## Ca4Ir2NiPtN4 in Fmmm
PET-OMat-S (machine-learned potential) results
bulk modulus: 109 GPa